Computed values

Y2Ta2C3(001) slab (C2/m, No. 12), 5.4 Å thin film | HSE12s (remark: doubtful: it includes the strain energy of another functional's geometry) | surface energy per unit area 2.11 J m-2